Simulation summary

Within r2SCAN, ordered HgSe₀.₅S₀.₅ (space group Cmmm, no. 65) is found to have a crystal density of 7.287 g/cm^3, an average nearest-neighbor distance of 2.575 angstrom, an a of 10.24 angstrom, a b lattice parameter of 10.61 angstrom, a cell length c of 4.296 angstrom and a S–neighbour distance averaged over the 4 closest atoms of 2.579 angstrom.

Within HSE06, ScInGaAl (space group Pmmm, no. 47) is found to have a calculated band-gap energy of 0.00 eV.

Within r²SCAN+rVV10, Ta2V3Mn (space group R-3m) is found to have a ΔEf of -0.21 eV atom⁻¹.

Within PBEsol, KLiO (space group P4/nmm, no. 129) is found to have an electron band mass of 0.50 m_0.

K₃H₂F (space group Immm, no. 71) (under 3 GPa pressure) was studied in r2SCAN, where its frequency of the lowest Γ-point optical mode (negative values denote imaginary frequencies) equals 108.1 cm^-1, its average ε∞ equals 2.417 and its directionally averaged long-wavelength refractive index equals 1.555.

RbLi2H3 (space group I4/mmm) was studied in MACE-MPA-0 (machine-learned potential), where its V/N equals 13.6 Å³ per atom.

Within PET-MAD-S 1.6 (machine-learned potential), ordered GaP₀.₁₂₅As₀.₃₇₅Sb₀.₅ (space group R3m, no. 160) is found to have a ΔEf of -0.31 eV atom⁻¹.

ZnIr₂Ga (space group Fm3̄m, no. 225) (lattice parameters set to ZnCo₂Ga values) was studied in r2SCAN (remark: without LO-TO splitting), where its ω_max(Γ) equals 306 cm^-1.

ordered Sc₀.₂₅In₀.₂₅Al₀.₅N (space group C2/m, no. 12) was studied in MACE-MPA-0 (machine-learned potential), where its bulk modulus K equals 207 GPa.

Within PBEsol, PtNi (space group R-3m) (-0.5% biaxial strain in the (11-20) plane) is found to have a frequency of the lowest Γ-point optical mode (negative values denote imaginary frequencies) of 136.5 cm^-1.

Within HISS, ZnGaAlSeS₂Te (space group P1, no. 1) (remark: without LO-TO splitting) is found to have an ω_max(Γ) of 445 cm^-1.

LaZrPt₂Ge₂ (space group P3̄m1, no. 164) was studied in PBEsol, where its V/N equals 19.6 Å³ per atom.